Calculated properties

| formula | system | theory | remark | result |
|---|---|---|---|---|
| O vacancy–NH complex near the amorphous SiO₂/amorphous InGaZnO₄ interface (model 2) | 2.3 Å from interface 1 on the amorphous InGaZnO₄ side | HSE06 | one site in one model; a metastable level; the glass itself may hold the carrier; the passivant doesn't stay bonded at the defect; includes a wider rearrangement of the stack; this method missed its lab check | E_t − E_v (+2/+1), a-InGaZnO₄ 2.25 eV; E_t − E_v (+1/0), a-InGaZnO₄ 0.93 eV |
| H interstitial near the amorphous Al₂O₃/amorphous InGaZnO₄ interface | host a-InGaZnO₄, depth from interface 2: 2.2 Å, bonded neighbors: 1 O at q = +1, 1 In at q = -1 | HSE06 | one site in one model; one charge is only metastable; the glass itself may hold the carrier; this method missed its lab check | E_t − E_v (+1/-1), a-InGaZnO₄ 3.46 eV; thermodynamic transition level (+1/-1), energy below the conduction band minimum of amorphous InGaZnO₄ -0.83 eV; E_t − E_v (+1/-1), a-Al₂O₃ 3.35 eV; thermodynamic transition level (+1/-1), energy below the conduction band minimum of amorphous Al₂O₃ 2.09 eV |